Calculated properties

When MgSnO₃ (space group R32) (-1.2% [112̄0] uniaxial strain) is calculated with HSE06@PBE, the calculated E_g is 4.0 eV. As measured, MgSnO3 (phase not stated) has an optical gap of 3.38 eV (film, direct allowed, spray-deposited from 1:1 Mg:Sn solution, annealed at 500 C, Tauc plot).

When BaSrBi (space group I4/mmm) (+2% biaxial strain in the (001) plane) is calculated with SevenNet-0 (machine-learned potential), the E_strain is 2.324 meV per atom and the mean in-plane stress σ_∥ (positive = tensile) is 0.416 GPa.

We ran DFT-PBEsol on TaAl (space group C2/m) and found that its density of states N(E) averaged over approximately E_F ± 0.2 eV is 0.547 states/eV per atom.

When SrCaTi₂O₆ (space group I4̄2m) ((001) in-plane biaxial strain of -3.6%, no out-of-plane cell relaxation) is calculated with DFT (r2SCAN), the average nearest-neighbour interatomic distance is 2.017 Å, the shortest O–neighbor distance in the first coordination shell is 1.899 Å and the longest center-to-vertex distance in the O coordination polyhedron is 1.957 Å.

We ran GW (G₀W₀@PBE) on marcasite-type FeSe₂ (space group Pnnm) (+1.2% [010] uniaxial strain) (remark: doubtful) and found that its calculated lowest direct band-gap energy E_dir is 0.792 eV.

When wurtzite AlAs (space group P6₃mc) is calculated with HSE06@PBE, the calculated E_g is 2.4 eV. When AlAs (zincblende) is measured, the band gap is 2.23 eV (indirect, X valley).

We ran DFT-PBEsol on NbMoWTiO₈ (space group Pm) and found that its cell volume per atom is 11 A^3/atom.

When BaCaTi₂O₆ (space group Pmm2) is calculated with DFT-PBEsol (remark: without LO-TO splitting), the highest optical phonon frequency at Γ is 784 1/cm.

When Heusler FeNi2Si (space group Fm-3m) is calculated with SevenNet-l3i5 (machine-learned potential), the elastic stiffness constant C11 is 132.5 GPa, the elastic stiffness constant C12 is 173.1 GPa and the elastic stiffness constant C44 is 48.76 GPa.

When Pb2FeTaO6 (space group P4/mmm) (+3.6% shear strain between [110] and [001]) is calculated with MACE-MPA-0 (machine-learned potential) (remark: not the ground state), the E_strain is 1.773 meV per atom and the shear stress τ is 2.165 GPa.

When Fe₂CoNi (space group I4/mmm) is calculated with DFT (r2SCAN), the density of states N(E) averaged over approximately E_F ± 0.2 eV is 0.925 states/eV per atom, the average electron speed at the Fermi level is 3.270 10⁵ m/s, the DOS spin polarization near E_F is -71.82 % and the largest single-site spin moment (m_max) is 2.837 Bohr magnetons.

We ran DFT (r2SCAN) on HfAgSn (space group P6̄2m) and found that its heat of formation is -0.1 eV per atom.

When Y₂LuMn₃O₉ (space group P6₃cm) is calculated with PBE+U, the lattice constant a is 6.163 Å and the c lattice constant is 11.49 Å.

When Fe₂CoPd₂Ni (space group Amm2) is calculated with DFT (r2SCAN), the total magnetic moment per atom is 1.6 μB per atom.

We ran HSE06@PBE on AuGaO₃ (space group C2/c) and found that its calculated lowest direct band-gap energy E_dir is 3.178 eV.

When Sc2GaAlO6 (space group Cm) is calculated with PET-OMat-S (machine-learned potential), the cell volume per atom is 11 A^3/atom.